According to GGA-PBEsol, Ca2LaPt2PdCd3 (space group Amm2) has a near-Fermi-level density of states (DOS, window half-width ≈ 0.2 eV) of 0.491 states/eV per atom. At the r²SCAN level, Pb₄SnSe₃Te₂ (space group I4mm, #107) (+1% biaxial strain parallel to (001)) shows a calculated minimum direct energy gap of 0.607 eV. According to GAM, PdFe₂B (space group Cmcm, #63) has a ΔHf of -0.11 eV per atom. At the GGA-PBEsol level, W₂CoPt₉ (space group P4/mmm, #123) shows a near-Fermi-level density of states (DOS, window half-width ≈ 0.4 eV) of 1.080 states/eV per atom, a spin polarization around the Fermi energy of -35.65 %, a VRH shear modulus G of 110.7 GPa, a Hill Young's modulus EH of 294.2 GPa, a single-crystal elastic constant C11 of 392.4 GPa and a single-crystal elastic constant C12 of 227.6 GPa.